First-principles data

transition-state theory on rev-vdW-DF2//r²SCAN+rVV10 (no better than guessing on published processes) run on bare Mo(110) versus amorphous TiO2 with 4.1 OH per nm², initial uptake of bis(tert-butylimido)bis(dimethylamido)molybdenum with no inhibitor, precursor at 10 Pa (remark: this method missed its lab check on sticking probabilities; first steps on ideal surfaces, not a film's selectivity; one patch of a glass that a learned potential made; this approach missed its lab check on selectivity; uptake on Mo(110) may be too high) finished: log10 of the ratio of the uptake rate on Mo(110) to that on TiO2 at 150 °C = 0.0, log10 of the ratio of the uptake rate on Mo(110) to that on TiO2 at 250 °C = 0.7